Task: estimate the DFT (r2SCAN) result for WMo2Cr3 in Cmmm.
Answer: calculated band gap with SOC 0.00 eV

Task: estimate the r2SCAN+rVV10 result for C18H15F3O2S2 in P-1.
Answer: mean Bader effective charge Q_B of C 0.14 e, mean Bader effective charge Q_B of H 0.11 e, mean Bader effective charge Q_B of O -1.21 e, mean Bader effective charge Q_B of S 0.11 e and mean Bader effective charge Q_B of F -0.68 e

Task: estimate the DFT (r2SCAN) result for skutterudite Sn3Ir2S3.
Answer: normalized first moment of the occupied S 3p projected density of states about the VBM -4.39 eV

Task: estimate the hybrid DFT (HSE06) result for Cs4RbReO6 in C2/m.
Answer: calculated energy gap 3.56 eV